hydroxylated alpha-phase Al2O3 (0001) with 15.3 × 10¹⁴ bridging OH groups per cm², C atom (in a molecule with no bond to the surface; bonded to 3 H and C) of intact adsorbed Pt(MeCp)Me3, at a coverage of 0.73/nm² by PBEsol ΔSCF on r2SCAN+rVV10 geometries (remark: not checked against measurements) → core-level C 1s binding-energy shift (relative to C bonded to 3 H and C in gaseous Pt(MeCp)Me3) -1.05 eV
gas-phase dissociative ionization e⁻ + BMe2(SiMe3) → BMe2 + SiMe3⁺ + 2 e⁻ by r2SCAN-D4//ωB97X-D3(BJ) (remark: not checked against measurements) → thermochemical threshold energy at 0 K 9.61 eV
dissociation CH3CH2OH* → CH3CHOH* + H* on the Mo(110) surface precovered with 1.1 toluene molecules per nm², in-plane cell area 1.75 nm² by rev-vdW-DF2 (remark: this method missed its lab check on clean surfaces' barriers; the clean surface's cell may differ in width) → energy of the transition state less that on the clean surface, both relative to the gas 0.11 eV
step with initial state CN* and final state C* + N* on Ir (100) by optB88-vdW//rev-vdW-DF2 (remark: not checked against measurements) → reaction energy (each species adsorbed separately) 0.06 eV
bare Pd(111), surface Pd atom (bonded to 9 Pd, and to C of the adsorbate; 0.1 Å above the adsorbate-free surface's top heavy atom) beside intact adsorbed hexafluoroacetylacetone (enol), coverage 0.95 per nm² by r2SCAN ΔSCF on r2SCAN+rVV10 geometries (remark: its lab check passed, but had no case like this) → core-level Pd 3d5/2 binding energy (from the Fermi level, calibrated to one measured line) 335.73 eV, core-level Pd 3d5/2 binding-energy shift (relative to the substrate's own line) 0.64 eV, initial-state part of the Pd 3d5/2 shift (relative to the substrate's own line) 0.10 eV, final-state (screening) part of the Pd 3d5/2 shift (relative to the substrate's own line) 0.54 eV
thermal atomic layer deposition of Mo2N from MoO2Br2 followed by H2 and then NH3 on the Mo/N-terminated (001) surface of β-Mo2N, doses: 10 Pa for 2 s then 100 Pa for 10 s then 100 Pa for 10 s, with 5 s purges by a mean-field microkinetic model on optB88-vdW//rev-vdW-DF2 (worse than guessing on published processes) (remark: this model missed its lab check; the model lacks some of a nitride's states, so a lack of growth may be false; saturation is unsure, as dense layers rebuild the surface; self-limited growth, off the film's composition; the cycles swing, perhaps falsely, and their mean is taken) → net Mo growth per cycle (400 °C) 1.6 atoms/nm², net N growth per cycle (400 °C) 1.6 atoms/nm²
TiBr* decomposition into Ti* and Br* on the Al-terminated (110) surface of Al3Ti precovered with 5.7 Al(CH3) species per nm², in-plane cell area 1.4 nm² by r2SCAN+rVV10//rev-vdW-DF2 (remark: the same calculation in rev-vdW-DF2 missed its lab check on clean surfaces' barriers; the layer has a lower arrangement that the search missed; the barrier may be too high, as the path starts above the reactants' lowest state; the saddle has no imaginary mode on a rigid slab; counts from the reactant's rearranged layer; the top may be too high, as its layer is in a higher form than the reactant's; the search may have missed a lower arrangement of the layer) → energy of the transition state less that on the clean surface, both relative to the gas -0.16 eV
diamond cubic silicon, Ag_Si-H_i, charge 0, spin 1, about C3v symmetry, nucleus: Si with 1 H at 1.49 Å and 3 Si at 2.33 Å, 4.29 Å from the atom with the most spin by PBEsol on HSE06 geometries (remark: not fully relaxed) → net spin on the atom (in its Voronoi cell) 0.010 electrons
gaseous SiH(CH2CH3)(N(CH3)2)2 by ωB97X-D3(BJ) → dipole moment 0.65 D
a-InGaZnO (In:Ga:Zn = 1:1:2), Zn atom (neighbours O at 1.90 and 1.95 Å; nearest metal Ga at 2.82 Å; 1.78 Å from the defect) at an O vacancy with one H 3.4 Å away (charge 0; as H on metal; the missing O was bonded to 1 Ga and 3 Zn; the metals nearest to the vacant site are Zn at 1.8 Å, Ga at 1.8 Å, Zn at 2.9 Å, Zn at 3.4 Å and Zn at 3.4 Å) by r²SCAN (remark: a learned potential made the glass; this form is never the stable one in HSE06) → net s spin on the atom (in its PAW sphere) 0.058 electrons, net p spin on the atom (in its PAW sphere) 0.056 electrons, net d spin on the atom (in its PAW sphere) 0.015 electrons
bixbyite In2O3 [Ia-3], N on O's site next to Zn on In's site, charge -1, spin 1/2, on the In site with 6 O at a mean 2.19 Å, about C1 symmetry, nucleus: N with 3 In at 2.11 to 2.16 Å, part of the defect and with the most spin by r2SCAN on HSE06 geometries (remark: in a test radical the isotropic part was over 25% off the all-electron value) → isotropic ¹⁴N hyperfine coupling a 54.5 MHz, axial ¹⁴N hyperfine coupling b (A∥ = a + 2b) 38.7 MHz
Y2Si2O7 in the amorphous state, reaction Y-O + NH3 → Y-NH2 + H-O of one molecule with one Y-O bond, representative Y–O bond of 2.37 Å, attacked Y 7-coordinated by O, leaving O bonded to 1 Si and 2 Y at 87° and 129° to the bond, product state by r2SCAN+rVV10 (remark: a learned potential made the glass; other bonds change too; the attacked bond doesn't fully break) → Bader charge of the attacked Y 2.30 e, Bader charge of the leaving O -1.44 e, Bader charge of the molecule's N -1.52 e, Bader charge of the transferred H 0.63 e
rock-salt magnesia, Sb_Mg, in the q = -1 charge state by r²SCAN → displacement of Sb from the lattice site 0.40 Å
inward S diffusion at the FM Ni(100) surface, S at 1.8 atoms/nm², initial state the most stable surface site, final state the most stable site 2.15–4.3 Å beneath the surface by r2SCAN+rVV10 + harmonic transition-state theory on rescaled rev-vdW-DF2 geometries and vibrations (remark: not checked against measurements; rough, as the saddle is mainly a motion of other atoms; the saddle leads to a state with a displaced host atom) → log10 of the rate constant in s⁻¹ (200 °C) -34.1, log10 of the rate constant in s⁻¹ (300 °C) -25.9, log10 of the rate constant in s⁻¹ (400 °C) -20.2
magnesium aluminum oxide [Fd-3m], spinel lattice, [-1-12] shear in the (111) plane, with all other stresses relaxed by r²SCAN (remark: past the first instability in r2SCAN) → strain energy (at 24.5% shear strain) 151.6 meV/atom, strain energy (at 28% shear strain) 193.0 meV/atom, strain energy (at 31.5% shear strain) 235.0 meV/atom, strain energy (at 35% shear strain) 275.8 meV/atom
divanadium nitride [P-31m], Ge_N, lowest of the nonequivalent sites, elemental-reference or zero-vacancy-energy bounds for the rich limits, equilibrium with other compounds disregarded by r²SCAN (remark: not checked against measurements) → solution energy (V-rich, Ge from bulk Ge) 3.08 eV, solution energy (N-rich, Ge from bulk Ge) 6.37 eV
α-cristobalite SiO2(101) with a single-silanol density of 4.9 nm⁻², band of the symmetric C-H stretch of CH3 bonded to Ga (2 modes per cell) at the reacting site after the step O-SiMe3* + GaMe3 → O-GaMe2* + SiMe4 (earlier: SiMe3(NMe2) binds at O-H and loses NMe2 as HNMe2), in-plane cell area of 1.6 nm² by GGA-PBEsol (remark: the product may have lower forms) → mean length of the stretching bonds 1.102 Å
amorphous InGaO_x (In/Ga = 3/1), In atom (neighbours O at 2.11, 2.14, 2.16 and 2.21 Å; nearest metal In at 2.90 Å; 2.14 Å from the defect) with the most spin in its sphere at an O vacancy with one H 3.4 Å away (charge 0; as H on metal; the missing O was bonded to 2 In and 1 Ga; the metals nearest to the vacant site are In at 2.0 Å, In at 2.1 Å, In at 3.4 Å, In at 3.5 Å and In at 3.7 Å) by HSE06 on r2SCAN geometries (remark: not checked against measurements; a learned potential made the glass; this method's Ga and In couplings were 30 to 70% too small in two measured radicals; the isotropic part lacks core polarization; this form is never the stable one in HSE06) → isotropic ¹¹⁵In hyperfine coupling 2695 MHz, principal ¹¹⁵In hyperfine value (smallest in size) 2620 MHz, principal ¹¹⁵In hyperfine value (middle in size) 2623 MHz, principal ¹¹⁵In hyperfine value (largest in size) 2840 MHz
a shorted capacitor of wurtzite Al0.86B0.14N (0001) between Ti(0001) electrodes, 8 cation planes thick, ordered alloy with zigzag chains of the rarer cation, hcp Ti strained to fit the film, single domain by spin-polarized r2SCAN+rVV10 on geometries relaxed without spin (remark: the same calculation in r2SCAN+rVV10 missed its lab check; an electrode reconstructed; an interface reacted; includes any change in the interface's bonding) → change in the electron barrier on polarization switching (pointing away from the electrode minus toward it) 0.00 eV
palladium monosilicide [Pnma], freestanding 1.12-nm-thick (100)-oriented thin film, 16 atomic planes, both surfaces ending in Si 0.97 Å above the adjacent Pd plane as cut by PBEsol on rescaled r2SCAN geometries (remark: this method missed its lab check on elements' work functions) → work function 4.90 eV
CaTiO3 (perovskite, 8 f.u. cell, 4 Sr in place of Ca, 4 Hf in place of Ti), one quasi-random structure, cell and atomic positions fully optimized by HSE06 on r2SCAN+rVV10 geometries (remark: not checked against measurements; the perovskite cell's tilts and polarity may come from its cation order) → energy relative to 0.5 perovskite CaTiO3 + 0.5 perovskite SrHfO3 115.4 meV per formula unit
InGaZnO4 [P2/m], W on In's site next to Zn on Ga's site, with its cations ordered, on the In site with 6 O neighbours at a mean 2.19 Å, net spin 0 μB at charge +2 and 1 μB at charge +1 by HISS (remark: such values missed their lab check) → emission width at 0 K (hole capture at charge +1) 0.39 eV
a-InGaZnO (In:Ga:Zn = 2:1:2), O atom (bonded to 3 In and 1 Ga at 2.00 to 2.37 Å), quenched, defect-free, sample ID 7 by r²SCAN (remark: such values missed their lab check; a learned potential made the glass) → quadrupole coupling C_Q of ¹⁷O 4.16 MHz, field-gradient asymmetry η 0.19
gaseous ZnEt(OSiH3), name: ethyl(siloxo)zinc by binary-encounter-Bethe (BEB) theory on G0W0 levels//ωB97X-D3(BJ) (remark: this method missed its lab check) → peak total electron-impact ionization cross section 14.4 Å²